First-principles data

PBEsol on HSE06 geometries predicts that Ga on Zr's site next to Nb on Zr's site in monoclinic ZrO2 in P21/c (charge +1, spin 1/2, about C1 symmetry, nucleus: Zr with 7 O at 2.04 to 2.31 Å, 2.31 Å from the atom with the most spin) (remark: a lower, rearranged state exists; the isotropic part is numerically unsure by about 3 MHz; the isotropic part lacks core polarization) has an isotropic ⁹¹Zr hyperfine coupling a of 7.58 MHz.